formula; symmetry; method; result
BaBiRuO6; P312, No. 149; r2SCAN; "nearest neighbours (Ru–O) 1.95 Å; nearest neighbours (Bi–O) 2.13 Å; nearest neighbours (Ba–O) 2.70 Å"
Pd2CuGa; Fm-3m, No. 225; r2SCAN; "nearest neighbours (Pd–Cu) 2.61 Å; nearest neighbours (Pd–Ga) 2.61 Å"